Computed values

[r²SCAN with HSE06 band edges] Mg1 O6 Ta2 (space group Pbcn, No. 60), Li incorporated on the Mg sublattice (remark: further charges may be stable): ZPL (e⁻ capture at q = 0) = 4.87 eV, lattice relaxation energy for electron capture by the 0 charge state = 1.25 eV, mean energy of the phonons coupled to electron capture by a center of charge 0 = 70 meV, Huang–Rhys factor S (lower bound, electron capture, q = 0) = 18.0, classical nonradiative multiphonon (NMP) barrier for electron capture in charge state 0 = 2.62 eV, PL band maximum ħω_max for radiative capture of a CBM electron in charge state 0 = 3.62 eV
[r²SCAN with HSE06 band edges] wurtzite BP (space group P63mc), P vacancy: ZPL (e⁻ capture at q = +1) = 1.09 eV, lattice relaxation energy for electron capture by the +1 charge state = 0.06 eV, PL band maximum ħω_max for radiative capture of a CBM electron in charge state +1 = 1.04 eV, spectral width of the emission at T = 300 K (e⁻ capture, initial q = +1) = 0.13 eV